DFT results

Calculations on calcium at the zinc position in wurtzite zinc monoxide (charge state q = 0) with DFT (r2SCAN) yield a displacement of Ca from the lattice site of 0.06 Å.
With r²SCAN + defect scattering theory, we obtain for the chlorine interstitial in Al$_3$Li (Pm$\bar{3}$m, no. 221) (remark: not checked against measurements; a host atom left its site as it relaxed) a residual resistivity in the dilute limit of 11.0 μΩ cm per at.%.
With r²SCAN+rVV10, we obtain for a free-standing slab model of the anatase (I41/amd) TiO$_2$ (112) surface containing 6 cation layers (3 HF adsorbed on each surface per 29 Å² cell) (remark: not checked against measurements; some molecules are loosely bound and turn easily; sensitive to the arrangement of H) a magnitude of the difference between its faces' vacuum levels of 0.01 eV and a change in ionisation energy from the bare film (from the bulk band edge, mean of both faces) of -0.08 eV.
With r²SCAN+rVV10, we obtain for a freestanding ZrO$_2$ membrane with (111) faces and 5 cation layers, derived from the monoclinic P21/c polymorph (per face and per 49 Å² cell: 1 O exchanged, each for 2 Cl) (remark: not checked against measurements) a surface energy (mean of both faces, relative to the crystal and free HCl and H2O at 0 K) of 1.00 J/m2, an energy relative to the bulk monoclinic (P21/c) phase and free HCl and H2O at 0 K of 308.5 meV per cation, an energy change from the bare film (per O replaced by 2 Cl, taking up HCl and giving off H2O, negative if favorable) of -1.739 eV, a magnitude of the difference between its faces' vacuum levels of 0.37 eV and a change in ionisation energy from the bare film (from the bulk band edge, mean of both faces) of 1.19 eV.
Calculations on dissociative electron attachment to gas-phase MgFCl yielding MgCl⁻ + F with r²SCAN-D4//ωB97X-D3(BJ) (remark: not checked against measurements) yield a thermochemical threshold energy at 0 K of 4.47 eV.
With HSE06 (partly with r²SCAN force constants) + T-matrix and Boltzmann transport, we obtain for the boron interstitial in zinc blende Ge$_{0.5}$Si$_{0.5}$ (F$\bar{4}$3m, no. 216) (ordered structure, +1 charge state, electron-phonon scattering neglected) (remark: the same calculation in r2SCAN missed its lab check on dopants that give free carriers; from a small supercell, whose images affect the defect strongly; the real, disordered material conducts heat much less well) a lattice thermal conductivity at 300 K (1e17 defects/cm³) of 133 W/(m K), a lattice thermal conductivity at 300 K (1e18 defects/cm³) of 131 W/(m K), a lattice thermal conductivity at 300 K (1e19 defects/cm³) of 120 W/(m K), a lattice thermal conductivity at 300 K (1e20 defects/cm³) of 83.8 W/(m K) and a lattice thermal conductivity at 300 K (1e21 defects/cm³) of 42.6 W/(m K).
Calculations on the first intermediate in the aqueous cleavage of the Si-Ge bond of SiH2(OH)-Ge(GeH3)3 (a cluster model of SiGe) by HF2⁻ (3 further explicit waters, etchant at 1 mol/L, associative path; at this point: adduct) with ωB97M-V/SMD//B3LYP-D4 yield a Si-Ge Wiberg bond order (bond to the leaving group) of 0.89, an intrinsic atomic orbital charge on the central Si of 0.98 e, an intrinsic atomic orbital charge on the leaving Ge of -0.19 e and a Si-F Wiberg bond order (new bond) of 0.38.
With rev-vdW-DF2, we obtain for the band of the rock of PH2 bonded to Si (one mode per cell) at the reacting site after the step PH3(g) → PH2* + H* (at the two atoms of one dimer (bare Si and bare C)) on bare silicon (001) surface with a 2×1 reconstruction (simulation cell of 2.4 nm²) (remark: the product may have lower forms) a harmonic wavenumber of 670 cm-1.
Calculations on a 6-atom Ti cluster on clean beta-phase Mo$_2$N(001) (no chemical reaction with the support) with r²SCAN+rVV10 (remark: this method missed its lab check; rests on an intact structure that is metastable against reacting with the surface; the slab's magnetism may be an artefact) yield an energy of the heaped or upright form less the flat-lying form of 1.13 eV.
Calculations on the carbon–hydrogen complex (C$_\text{O}$–H$_\text{i}$) in ordered Hf$_{0.5}$Zr$_{0.5}$O$_2$ (Pc, no. 7) (atomically ordered alloy, global-minimum geometry for each charge state q) with DD-r²SCAN (remark: not checked against measurements) yield a relaxation volume (charge +1, Fermi level at the valence band top) of 6.4 Å³, a relaxation volume (charge +1, Fermi level at the conduction band bottom) of 8.6 Å³, a slope of the formation energy with tensile biaxial strain in the (001) plane (charge +1, Fermi level at the valence band top) of -93 meV/% and a slope of the formation energy with tensile strain under uniaxial stress along [100] (charge +1, Fermi level at the valence band top) of 11 meV/%.
With PBE0-D3(BJ)/SMD//B3LYP-D4, we obtain for F⁻-induced Si–C bond rupture in Si(CH$_2$SiH$_3$)F$_2$-CH$_2$SiH$_3$ (a molecular model of SiC or SiCO) in aqueous media (3 extra explicit H2O, [etchant] = 1 M, associative pathway) (remark: this method missed its lab check; the change with temperature is unreliable; B3LYP-D4 and ωB97M-V disagree, so the saddle may be misplaced) a log10 of the Eyring rate per bond in s⁻¹ (80 °C, 1 mol/L of etchant) of -13.6.
With RPBE + transition-state theory with a kT/h prefactor, we obtain for oxygen vacancy (V_O) close to the interface between amorphous Al$_2$O$_3$ and amorphous In$_3$GaZn$_2$O$_8$ (5.1 Å into the amorphous Al2O3 from interface 2, total charge 0, reaction: the O vacancy + H2 → 2 H on its cations) (remark: one path at one site in one model; not checked against measurements) a log10 of the zero-point-corrected forward rate per second (at 125 °C) of 1.3, a log10 of the zero-point-corrected forward rate per second (at 400 °C) of 6.3, a log10 of the zero-point-corrected reverse rate per second (at 125 °C) of -2.6 and a log10 of the zero-point-corrected reverse rate per second (at 400 °C) of 4.0.
With r²SCAN + T-matrix and Boltzmann transport, we obtain for the oxygen interstitial in zinc blende indium monophosphide (charge q = 0, n$_{def}$ = 1×10²⁰ cm⁻³) (remark: this method missed its lab check; rough, as an atom is too loosely held to be harmonic) a mean phonon-defect scattering rate (0.5 THz) of 0.051 ns⁻¹, a mean phonon-defect scattering rate (1 THz) of 31 ns⁻¹, a mean phonon-defect scattering rate (1.5 THz) of 26 ns⁻¹, a mean phonon-defect scattering rate (2 THz) of 46 ns⁻¹ and a mean phonon-defect scattering rate (3 THz) of 38 ns⁻¹.
With rev-vdW-DF2, we obtain for CC(C)O(ads) on Mo(111) a shortest bond from adsorbate C to surface Mo of 2.02 Å, a shortest bond from adsorbate O to surface Mo of 2.20 Å, a C-C bond length within the adsorbate of 1.42 Å and a C-O bond length within the adsorbate of 1.39 Å.
With DFT (r2SCAN), we obtain for an O atom (bonded to 3 In and 1 Ga; 2.58 Å from the defect) at interstitial H (charge -1; as a hydroxyl; nearest metals In at 2.4 Å, In at 2.5 Å, In at 2.6 Å, Ga at 2.8 Å and In at 3.1 Å) in a-InGaO (In:Ga = 2:1) (remark: such values missed their lab check; a learned potential made the glass; the structure isn't a minimum in HSE06; it may ionize in a larger cell; metals trap two of the electrons, and in HSE06 such forms are almost never as stable as charge +1) a quadrupole coupling C_Q of ¹⁷O of -2.25 MHz and a field-gradient asymmetry η of 0.42.
With r²SCAN+rVV10, we obtain for a surface Ti atom (bonded to 5 N, and to S of the adsorbate; 0.1 Å below the adsorbate-free surface's top heavy atom) beside intact adsorbed EtSH on clean (100) surface of TiN (areal coverage of 0.86 per square nanometer) a shortest bond length Ti-N of 2.07 Å, a longest bond length Ti-N of 2.13 Å and a bond length Ti-S (to the adsorbate) of 2.68 Å.
Calculations on the reaction Si-N + CH3OH → Si-OCH3 + H-N of one molecule with one Si-N bond in amorphous SiN:H containing 20 at.% hydrogen (modeled as Si$_{44}$N$_{62}$H$_{26}$) (bond selected as typical, Si–N distance 1.76 Å, first shell of 4 N for the attacked Si and 3 Si for the leaving N, Si–N–Si angles involving the bond 120°, 122°) with PBE0-D3(BJ) on r²SCAN+rVV10 geometries (remark: the same calculation in r2SCAN+rVV10 missed its lab check on reaction energies; the glass is a bond-switching model; the attacked bond doesn't fully break; includes a lasting rearrangement of the glass) yield a reaction energy (from the free gas and the empty glass, negative if favourable) of 2.15 eV.
Calculations on the gas-phase dissociation SnH3Me⁻ → SnH3 + CH3⁻ with ωB97M-V//ωB97X-D3(BJ) (remark: not checked against measurements; the ion is at best metastable) yield a dissociation energy at 0 K of 2.23 eV.
Calculations on gaseous MnCl(CO)5⁺ (doublet, cation of: pentacarbonylchloromanganese) with ωB97X-D3(BJ) (remark: a ground state's spin is unsure) yield a Mn-Cl distance of 2.215 Å, a shortest Mn-C distance (center to ligand) of 1.964 Å, a longest Mn-C distance (center to ligand) of 1.982 Å, a smallest C-Mn-C angle of 86 degrees, a largest C-Mn-C angle of 174 degrees and a smallest C-Mn-Cl angle of 87 degrees.
With r²SCAN+rVV10, we obtain for the tetragonal (P42/nmc) phase of HfO$_2$ doped with Dy on 12.5% of cation sites, with 3.12% of the O sites vacant for charge compensation (zero stress, one Hf$_{28}$Dy$_4$O$_{62}$ special quasirandom structure (SQS)) (remark: this method missed its lab check; the tetragonal cell is distorted, and is tetragonal only on average; the cell is held, and may deform if free) a mean static permittivity (at fixed strain) of 32.5, a lowest principal static permittivity (at fixed strain) of 28.9, a middle principal static permittivity (at fixed strain) of 30.3 and a highest principal static permittivity (at fixed strain) of 38.4.
With ωB97M-V//ωB97X-D3(BJ), we obtain for the gas-phase dissociative ionization e⁻ + SnMe2(SiH3) → SnMe2⁺ + SiH3 + 2 e⁻ (remark: not checked against measurements) a thermochemical threshold energy at 0 K of 9.31 eV.
With RPBE ΔSCF on r²SCAN+rVV10 geometries, we obtain for an O atom (in C6H5CoO; bonded to C, and to Rh of the surface) of the adsorbed product of the step CoCp(CO)2 → Co(C5H5)(CO)* + CO* on clean Rh(111) (areal coverage of 1.01 per square nanometer) (remark: its lab check passed, but had no case like this; the product may have lower forms) a core-level O 1s binding energy (from the Fermi level, calibrated to one measured line) of 530.74 eV.
Calculations on the reaction CH3C(CH2)CH2* → tmm* + H* on Ru/Si-terminated CsCl-type RuSi(110) (tmm: trimethylenemethane) with RPBE//rev-vdW-DF2 yield an activation barrier from the adsorbed reactant of 1.21 eV.
Calculations on the gas-phase reaction Si(OCH3)3(CH2CH2CH3) + Si(CH3)(OSiH3)3 → Si(CH3)(OCH3)2(CH2CH2CH3) + Si(OCH3)(OSiH3)3 (second reactant: a molecular model of a methyl; surface modeled: a low-k organosilicate) with transition-state theory with Eckart tunneling on ωB97M-V//ωB97X-D3(BJ) (remark: not checked against measurements) yield a log10 of the reaction probability per collision (100 °C, high-pressure limit) of -38.1, a log10 of the reaction probability per collision (200 °C, high-pressure limit) of -32.0, a log10 of the reaction probability per collision (300 °C, high-pressure limit) of -28.0 and a log10 of the reaction probability per collision (400 °C, high-pressure limit) of -25.1.